NaCl-type NdSb(100) on cubic BaSnO$_{3}$(100) was studied in r2SCAN+rVV10 with HSE06 band edges (remark: this method failed a lab check: a barrier's change between two metals on one substrate; 4f levels left out), where its n-type Schottky barrier height equals -0.232 eV and its p-type Schottky barrier height equals 2.82 eV.
Within r2SCAN+rVV10 with HSE06 band edges, hexagonal Ti(10$\bar{1}$1) on cubic Ge(100) (remark: this method failed a lab check: a barrier's change between two metals on one substrate) is found to have an n-type Schottky barrier height of 0.461 eV and a p-type Schottky barrier height of 0.210 eV. In experiments on Ti on Ge, the Schottky barrier for electrons is 0.56 eV (n-type).